At the HSE06 level, the La–vacancy complex (LaAl–VO) in alpha-alumina (R-3c) (charge +1, spin 1/2, about C1 symmetry, nucleus: O with 4 Al at 1.81 to 1.98 Å, 1.81 Å from the atom with the most spin) shows a net p spin on the atom (in its PAW sphere) of 0.015 electrons.
At the HSE06 level, Se at the O position (SeO) in baddeleyite (zirconia) (charge +3, spin 1/2, on the O site with 3 Zr at a mean 2.09 Å, about C1 symmetry, nucleus: O with 4 Zr at 2.12 to 2.31 Å, 2.94 Å from the atom with the most spin) (remark: this charge is never the stable one) shows a net p spin on the atom (in its PAW sphere) of 0.019 electrons.
At the HSE06 level, the Fe–Li complex (Fe_Ga–Liᵢ) in gallium nitride (charge 0, spin 2, about Cs symmetry, nucleus: N with 1 Li at 1.89 Å, 3 Ga at 1.93 to 1.97 Å and 1 Fe at 2.15 Å, 2.15 Å from the atom with the most spin, mean of 2 alike) shows a net p spin on the atom (in its PAW sphere) of 0.024 electrons.
At the HSE06 level, the Be–S complex (BeGa–SO) in β-gallium oxide (C2/m) (charge 0, spin 1/2, on the Ga site with 4 O at a mean 1.84 Å and the O site with 3 Ga at a mean 1.91 Å, about Cs symmetry, nucleus: O with 3 Ga at 1.84 to 1.93 Å, 3.07 Å from the atom with the most spin, mean of 2 alike) (remark: this charge is never the stable one) shows a net p spin on the atom (in its PAW sphere) of 0.013 electrons.
According to HSE06, Sr on Hf's site next to W on Hf's site in monoclinic HfO2 (P21/c) (charge -2, spin 1, about C1 symmetry, nucleus: O with 2 Hf at 2.04 to 2.09 Å and 1 W at 2.08 Å, 2.08 Å from the atom with the most spin) has a net p spin on the atom (in its PAW sphere) of 0.019 electrons.
According to HSE06, the Al–Al complex (AlY–AlY) in bixbyite yttrium oxide (charge -1, spin 1/2, on the Y site with 6 O at a mean 2.28 Å and the Y site with 6 O at a mean 2.28 Å, about C1 symmetry, nucleus: O with 1 Al at 1.86 Å and 3 Y at 2.37 to 2.40 Å, 2.4 Å from the atom with the most spin) has a net p spin on the atom (in its PAW sphere) of 0.007 electrons.
According to HSE06, the C–Zn complex (CN–ZnAl) in aluminum nitride (charge -1, spin 1/2, about C3v symmetry, nucleus: N with 3 Al at 1.85 to 1.86 Å and 1 Zn at 2.00 Å, 3.3 Å from the atom with the most spin, mean of 3 alike) has a net p spin on the atom (in its PAW sphere) of 0.029 electrons.
At the HSE06 level, Mn on B's site in BN (F-43m) (charge 0, spin 2, about D2d symmetry, nucleus: N with 4 B at 1.54 to 1.57 Å, 3.99 Å from the atom with the most spin, mean of 4 alike) (remark: the ground state is unsure) shows a net p spin on the atom (in its PAW sphere) of 0.005 electrons.